- bixbyite In2O3 [Ia-3], Mo on In's site, C2-symmetric In site, charge +2, 1 unpaired electron: PBEsol (remark: the force constants are rough; sensitive to a small gap between the defect's levels) minimum principal value of the onsite force-constant tensor Φ_ii of the molybdenum atom 27.1 eV/Å², Mo self-force constant in the principal direction of intermediate stiffness 30.3 eV/Å², maximum principal value of the onsite force-constant tensor Φ_ii of the molybdenum atom 33.3 eV/Å²
- AlSb [F-43m, No. 216], substitutional molybdenum on the aluminum site, charge +1, 2 unpaired electrons: r²SCAN minimum principal value of the onsite force-constant tensor Φ_ii of the molybdenum atom 11.4 eV/Å², Mo self-force constant in the principal direction of intermediate stiffness 11.6 eV/Å², maximum principal value of the onsite force-constant tensor Φ_ii of the molybdenum atom 11.6 eV/Å²
- BN [F-43m, No. 216], molybdenum at an interstitial site, neutral: HSE06 (remark: from a small supercell, whose images affect the defect strongly) minimum principal value of the onsite force-constant tensor Φ_ii of the molybdenum atom 69.9 eV/Å², Mo self-force constant in the principal direction of intermediate stiffness 73.6 eV/Å², maximum principal value of the onsite force-constant tensor Φ_ii of the molybdenum atom 80.8 eV/Å²